Simulation summary

With r2SCAN+rVV10 fit to orders, mean field, we obtain for hexagonal MnTe (transition: Néel) a mean-field Néel temperature T_N from energy mapping of 553 K.